Q: What does r²SCAN+rVV10 give for BaLaPdAu (space group Pmmn, orthorhombic)?
A: The density is 8.37 g/cm³, the energy above competing phases is 38 meV/atom, the cohesive energy is 4.43 eV/atom and the states at Fermi level is 0.62 per eV per atom.

Q: What does DFT (LDA) give for Hf15NbGe16 (space group Cm, monoclinic)?
A: The density is 11.83 g/cm³, the energy above competing phases is 25 meV/atom and the states at Fermi level is 0.27 per eV per atom.

Q: What does DFT-r2SCAN give for TaMnSb (space group I4/mmm, tetragonal)?
A: The density is 10.19 g/cm³, the energy above competing phases is 25 meV/atom, the cohesive energy is 4.75 eV/atom and the states at Fermi level is 0.47 per eV per atom.

Q: What does DFT-r2SCAN give for Tl2Ba3Mo3Re2O20 (space group I4_1/a, tetragonal)?
A: The density is 5.78 g/cm³, the energy above competing phases is 7 meV/atom and the cohesive energy is 5.62 eV/atom.

Task: estimate the r²SCAN+rVV10 result for LiAlZr6I12 (space group R-3, rhombohedral).
Answer: density 5.43 g/cm³, energy above competing phases 80 meV/atom and cohesive energy 3.90 eV/atom

Q: What does DFT-r2SCAN give for MgHf2TiN4 (space group P4/mmm, tetragonal)?
A: The density is 9.35 g/cm³, the energy above competing phases is 26 meV/atom, the cohesive energy is 6.58 eV/atom and the states at Fermi level is 0.21 per eV per atom.

Task: estimate the DFT-HSE06 result for Ca3Mg21Ti4O32 (space group Cmmm, orthorhombic).
Answer: density 3.52 g/cm³ and energy above competing phases 83 meV/atom

Task: estimate the DFT-r2SCAN result for Li2BaSr2Sc2O5Te2 (space group I4/mmm).
Answer: density 4.91 g/cm³ and cohesive energy 5.35 eV/atom

Q: What does DFT-r2SCAN give for Mg32Pt17 (space group P-4m2, tetragonal)?
A: The density is 7.83 g/cm³, the energy above competing phases is 30 meV/atom, the cohesive energy is 3.81 eV/atom and the states at Fermi level is 0.32 per eV per atom.

Q: What does DFT-PBEsol give for Cd2BeSiO4 (space group I-42m, tetragonal)?
A: The density is 5.75 g/cm³, the energy above competing phases is 290 meV/atom and the states at Fermi level is 0.17 per eV per atom.

Q: What does DFT-r2SCAN give for Ba7MgIr8F48 (space group P1, triclinic)?
A: The density is 6.23 g/cm³.

Task: estimate the DFT-r2SCAN result for La5CoS4 (space group I4/m, tetragonal).
Answer: density 5.62 g/cm³, energy above competing phases 67 meV/atom, cohesive energy 5.52 eV/atom and states at Fermi level 0.53 per eV per atom